Calculated properties

1. Al3Co (space group P-1), V_{Al}⁰ defect (site 5 of 7), calculated in a cell of 32 atoms: r2SCAN meta-GGA (remark: doubtful: a label or description may not fit the structure that was computed) mean outward shift of the defect site's first shell of neighbours 0.167 Å
2. InBi3Te4 (space group I4/mmm), neutral In vacancy, 40-atom cell: r2SCAN meta-GGA mean outward shift of the defect site's first shell of neighbours -0.010 Å, largest shift of a host atom 0.092 Å
3. InPd2Sr (space group R-3m), V_{Pd}⁰ defect, calculated in a cell of 32 atoms: r2SCAN meta-GGA mean outward shift of the defect site's first shell of neighbours -0.001 Å, largest shift of a host atom 0.119 Å
4. Mg3ZnSn2O8 (space group Imm2), neutral Sn vacancy, 28-atom cell: r2SCAN meta-GGA mean outward shift of the defect site's first shell of neighbours 0.194 Å, largest shift of a host atom 0.241 Å
5. HfTiV2O8 (space group Imm2), neutral O vacancy (site 4 of 4), 36-atom cell: r2SCAN meta-GGA mean outward shift of the defect site's first shell of neighbours 0.254 Å, largest shift of a host atom 0.341 Å
6. ZnAu3Y4 (space group Pmm2), Y_{Au}⁰ defect (site 2 of 3), calculated in a cell of 32 atoms: r2SCAN meta-GGA mean outward shift of the defect site's first shell of neighbours 0.178 Å, largest shift of a host atom 0.331 Å
7. ZrCaLi2As4 (space group P4mm), V_{Zr}⁰ defect, calculated in a cell of 32 atoms: r2SCAN meta-GGA mean outward shift of the defect site's first shell of neighbours 0.033 Å, largest shift of a host atom 0.133 Å
8. LaScNiP2 (space group P63mc), neutral La-on-Sc antisite, 30-atom cell: r2SCAN meta-GGA mean outward shift of the defect site's first shell of neighbours 0.131 Å, largest shift of a host atom 0.216 Å
9. Ga7P6As (space group Cm), As_{P}⁰ defect (site 6 of 6), calculated in a cell of 28 atoms: r2SCAN meta-GGA mean outward shift of the defect site's first shell of neighbours 0.060 Å, largest shift of a host atom 0.067 Å
10. LuLi3Br6 (space group C2), V_{Li}⁰ defect (site 3 of 3), calculated in a cell of 30 atoms: r2SCAN meta-GGA mean outward shift of the defect site's first shell of neighbours 0.073 Å, largest shift of a host atom 0.112 Å
11. Pt3SnSe8 (space group P-3m1), V_{Pt}⁰ defect (site 2 of 2), calculated in a cell of 36 atoms: r2SCAN+D3(BJ) mean outward shift of the defect site's first shell of neighbours 0.069 Å, largest shift of a host atom 0.289 Å
12. Cu2CaSr2 (space group P4/mbm), Sr_{Ca}⁰ defect, calculated in a cell of 30 atoms: r2SCAN meta-GGA mean outward shift of the defect site's first shell of neighbours 0.046 Å, largest shift of a host atom 0.049 Å
13. Mo3TiSe2Te6 (space group P3m1), V_{Se}⁰ defect (next to 3 Mo), calculated in a cell of 36 atoms: r2SCAN+rVV10 mean outward shift of the defect site's first shell of neighbours 0.336 Å, largest shift of a host atom 0.529 Å
14. CrInScF6 (space group C2), V_{F}⁰ defect (site 3 of 3), calculated in a cell of 27 atoms: HSE06 hybrid DFT mean outward shift of the defect site's first shell of neighbours -0.030 Å, largest shift of a host atom 0.502 Å
15. Cd3Mg3S4Te2 (space group Pm), V_{S}⁰ defect (next to 3 Cd and 1 Mg), calculated in a cell of 24 atoms: r2SCAN meta-GGA mean outward shift of the defect site's first shell of neighbours -0.163 Å, largest shift of a host atom 0.712 Å
16. Mn2CoPtNi2Al2 (space group P-4m2), neutral Co vacancy, 32-atom cell: DFT (PBEsol) mean outward shift of the defect site's first shell of neighbours -0.021 Å, largest shift of a host atom 0.080 Å
17. GdCu4In (space group F-43m), neutral In vacancy, 24-atom cell: DFT (PBEsol) mean outward shift of the defect site's first shell of neighbours -0.025 Å, largest shift of a host atom 0.300 Å
18. MgLa2Zn3Al4 (space group P-4m2), neutral Zn vacancy (4-fold site), 30-atom cell: r2SCAN meta-GGA mean outward shift of the defect site's first shell of neighbours 0.026 Å, largest shift of a host atom 0.044 Å
19. MoZr2Ti2C5 (space group R3m), Zr_{Ti}⁰ defect (site 2 of 2), calculated in a cell of 40 atoms: r2SCAN meta-GGA mean outward shift of the defect site's first shell of neighbours 0.072 Å, largest shift of a host atom 0.154 Å
20. Pd9WMg2 (space group P4/mmm), Pd_{W}⁰ defect, calculated in a cell of 48 atoms: r2SCAN meta-GGA mean outward shift of the defect site's first shell of neighbours 0.051 Å, largest shift of a host atom 0.055 Å
21. Fe4Pt3Ni9 (space group Cmmm), neutral Pt vacancy (site 1 of 2), 32-atom cell: r2SCAN meta-GGA mean outward shift of the defect site's first shell of neighbours -0.074 Å, largest shift of a host atom 0.172 Å
22. Ga2RhSc3 (space group P4/mmm), Sc_{Ga}⁰ defect, calculated in a cell of 24 atoms: r2SCAN meta-GGA (remark: doubtful: the result may have an error that comes from the set-up or the analysis) mean outward shift of the defect site's first shell of neighbours 0.035 Å
23. Ga3In3N4As2 (space group P3m1), V_{In}⁰ defect (site 2 of 3), calculated in a cell of 36 atoms: r2SCAN meta-GGA mean outward shift of the defect site's first shell of neighbours 0.450 Å, largest shift of a host atom 2.208 Å
24. LuSi2TaO8 (space group I-4m2), neutral Si vacancy (site 2 of 2), 36-atom cell: HSE06 hybrid DFT mean outward shift of the defect site's first shell of neighbours -0.253 Å, largest shift of a host atom 0.547 Å